Calculated properties

According to GAM, La2PdCu in P4/mmm has a ρλ perpendicular to the c-axis of 11.34 10⁻¹⁶ Ω m² and an out-of-plane (c-axis) ρλ product of 13.70 10⁻¹⁶ Ω m².